DFT results

## Se₂Ta₂Te in C2/m, no. 12
r²SCAN+rVV10 results
interlayer spacing in the crystal: 6.96 angstrom
shortest interatomic distance between layers: 3.70 angstrom

## C₆H₈ClCuN₂ in C2/c, no. 15
r²SCAN+rVV10 results
interlayer spacing in the crystal: 8.26 angstrom
shortest interatomic distance between layers: 2.19 angstrom